First-principles data

Task: estimate the DFT-r2SCAN result for the (0001) surface of SnO2 (space group P3221) (8.5 Å film).
Answer: electron affinity 5.7 eV
In experiments on SnO2 (P42/mnm), the electron affinity is 4.8 eV.

Task: estimate the DFT-PBEsol result for the (11-20) surface of In3P2Sb (space group P3m1) (8.6 Å film).
Answer: electron affinity 3.9 eV